First-principles data

Compound; Space group; Case; Theory; Result
Cd₂HgZnSe₄; #8; -1.6% equibiaxial strain in (001); PET-OMat-S (machine-learned potential); cell volume per atom 28.0 Å³/atom
Zn₃Au₄Sn; #229; -; PET-OMat-S (machine-learned potential); cell volume per atom 17.8 Å³/atom
Nb₁₀CoIr; #12; -; HSE12s; mean density of states in a window of roughly ±0.4 eV centred on E_F 0.692 states/eV per atom
Rb₂AuF; #166; -; DFT-PBEsol; ε_s 7.7